Calculated properties

We ran r²SCAN on the P-containing symmetric tilt CSL boundary Σ13 (431)[-111] in fcc-Cu (areal solute density 1.02 atoms/nm²) (remark: this method missed its lab check) and found that its solute segregation energy from its most stable site in bulk Cu to the most favourable segregation site (negative for exothermic segregation) is -0.87 eV.